Calculated properties

Q: What does rev-vdW-DF2 give for W in place of one Ir atom 1.8 Å below the Ir(100) surface (remark: the real surface reconstructs, unlike this one)?
A: The height h of W above the top atoms of the bare surface is -1.75 angstrom, the W displacement from the ideal lattice site is 0.08 angstrom, the W–Ir NN distance is 2.61 angstrom, the QTAIM charge of W is 1.25 e and the maximum relaxation distance of any host atom is 0.02 angstrom.

Task: estimate the r²SCAN with spin–orbit coupling result for CaRh2Ge2 in I4/mmm (r2SCAN-relaxed structure).
Answer: ⟨vF⟩ 7.08 ×10⁵ m/s

Task: estimate the r²SCAN+rVV10//rev-vdW-DF2 result for the reaction SiH4* → SiH3* + H* on Si-terminated CoSi2(111) precovered with 3.6 CO per nm² (in-plane cell area 1.12 nm²) (remark: the same calculation in rev-vdW-DF2 missed its lab check on clean surfaces' barriers).
Answer: forward barrier Ea,fwd, referenced to the adsorbed reactant 0.61 eV, ETS − E(separately adsorbed products) 1.29 eV and apparent activation energy relative to the gas-phase reactant 0.34 eV

Task: estimate the ωB97M-V//r²SCAN+rVV10 result for butanethiol adsorbed on (0001) face of beta-Si3N4 with a mixed termination of 6.0 Cl and 6.0 NH per square nanometre (A = 1.50 nm² per cell) (remark: not checked against measurements).
Answer: molecular ΔE_ads (negative for binding) -0.42 eV

Task: estimate the r2SCAN meta-GGA result for a Ga atom (neighbours O at 1.85, 1.92 and 1.92 Å; H at 1.56 Å; nearest metal Zn at 2.82 Å; 1.56 Å from the defect) at an O vacancy holding one H (charge -1; as H on metal; the missing O was bonded to 1 Ga and 3 Zn; nearest metals Ga at 1.7 Å, Zn at 2.0 Å, Zn at 2.7 Å, Zn at 3.1 Å and Zn at 3.2 Å) in amorphous indium gallium zinc oxide with an atomic ratio of In:Ga:Zn = 1:3:6 (remark: such values missed their lab check; a learned potential made the glass; it may ionize in a larger cell; metals trap two of the electrons, and in HSE06 such forms are almost never as stable as charge +1).
Answer: quadrupole interaction constant C_Q of the ⁷¹Ga nucleus -19.6 MHz and asymmetry parameter η of the electric field gradient tensor 0.19

Task: estimate the r²SCAN+rVV10 result for one Cl2 molecule in amorphous sp²-bonded BN (remark: not checked against measurements; the glass is a bond-switching model; for the intact gas, which may also react with the glass).
Answer: dissolution energy at the most favourable site (referenced to the free gas, negative for binding, 5-cell median) -0.62 eV and solution energy E_sol including ZPE at the lowest-energy site (vs. the free gas, negative = bound, median of 5 cells) -0.59 eV

Task: estimate the scalar-relativistic PBE0 result for an isolated pair of neutral Os and Au atoms (lowest electronic state found, relative to the separate atoms) (remark: not checked against measurements).
Answer: V(r = 1 Å) 323.4 eV and V(r = 1.1 Å) 200.0 eV

Task: estimate the detailed balance with unit sticking on optB88-vdW//rev-vdW-DF2 result for CH3NH2 adsorbed on the N-terminated (10-11) surface of ε-TaN (remark: the same calculation in rev-vdW-DF2 missed its lab check on binding energies).
Answer: log10 k_des (s⁻¹) at 200 °C -3.1, log10 k_des (s⁻¹) at 300 °C 0.3 and log10 k_des (s⁻¹) at 400 °C 2.6

Task: estimate the RPBE result for a 2-atom Ta cluster on bare RuO2(110) (lowest form found, including any reaction with the surface) (remark: the same calculation in r2SCAN+rVV10 missed its lab check; it reacts with the surface, and a lower structure may well be missing; the slab's magnetism may be an artefact).
Answer: Eb/n relative to isolated adatoms (positive = attractive) -0.05 eV, energy per atom relative to the bulk metal -2.88 eV and binding energy per atom relative to free atoms (positive = bound) 10.35 eV

Task: estimate the HSE06-D3(BJ)//r²SCAN+rVV10 result for bis(cyclopentadienyl)dimethylhafnium adsorbed on AlN(0001) with 3/4 ML NH2 and 1/4 ML NH3 on the top-layer Al atoms (A = 1.00 nm² per cell) (remark: not checked against measurements; the polar slab has an unscreened field).
Answer: molecular ΔE_ads (negative for binding) -0.74 eV

Q: What does HSE06 (partly with r²SCAN force constants) + T-matrix and Boltzmann transport give for Fe on Si's site in 3C-SiC in F-43m (charge +1, 1 unpaired electron, no free-carrier scattering, 1e20 defects/cm³) (remark: the same calculation in r2SCAN missed its lab check on dopants that give free carriers; leaves out scattering by the defect's spin or reorientation; from a small supercell, whose images affect the defect strongly)?
A: The average defect scattering rate of 2 THz phonons from mass contrast alone is 0.070 ns⁻¹, the average defect scattering rate of 3 THz phonons from mass contrast alone is 0.42 ns⁻¹, the average defect scattering rate of 4 THz phonons from mass contrast alone is 1.7 ns⁻¹, the average defect scattering rate of 6 THz phonons from mass contrast alone is 21 ns⁻¹, the average defect scattering rate of 8 THz phonons from mass contrast alone is 96 ns⁻¹ and the average defect scattering rate of 12 THz phonons from mass contrast alone is 41 ns⁻¹.

Task: estimate the r²SCAN with spin–orbit coupling + Boltzmann transport with a constant mean free path result for MoCoB in Pnma (geometry optimized at the r²SCAN level, axis convention b < a < c) (remark: the same calculation in r2SCAN missed its lab check).
Answer: ordinary Hall effect (OHE) coefficient in a weak a-axis magnetic field at 295 K (negative for electrons) 6.89 ×10⁻¹⁰ m³/C, ordinary Hall effect (OHE) coefficient in a weak b-axis magnetic field at 295 K (negative for electrons) 8.62 ×10⁻¹⁰ m³/C, low-field ordinary Hall coeff. (295 K, B ∥ c, n-type negative) -1.50 ×10⁻¹⁰ m³/C and 295 K ordinary Hall coeff. (low field, avg. over directions, − for electrons, + for holes) 4.67 ×10⁻¹⁰ m³/C